[revPBE] NaY3S3TeSe (P-6): hole mass (harmonic mean over directions) = 0.792 m_e
[rev-vdW-DF2] MgGe3O4 (Amm2, no. 38): hole mass (harmonic mean over directions) = 1.474 m_e
[DFT (PBE)] GaB4P5 (Cm, no. 8) (remark: doubtful): hole mass (harmonic mean over directions) = 0.318 m_e
[r2SCAN meta-GGA] LaBrCl2 (Pm) (remark: doubtful): hole mass (harmonic mean over directions) = 1.797 m_e